## rhombohedral RhPt$_3$Al$_4$ (R3), lead-on-aluminum substitution (next to 6 Al, 5 Pt and 2 Rh), 1 of 16 replaced
HISS results
DOS within ~0.4 eV of E$_F$: 0.327 states/eV per atom

## Sc2Pd3PtZn3 (Cm)
WC results
DOS within ~0.4 eV of E$_F$: 0.352 states/eV per atom